{"formula": "NaCl-type SSr", "case": "neutral interstitial H, sulfur-rich, 32 atoms/cell", "xc": "PET-OMat-S (machine-learned potential)", "formation energy [eV]": 1.58}